DFT results

layered perovskite Sr2RuO4
functional: DFT (PBEsol)
formation enthalpy: -2.2 eV/atom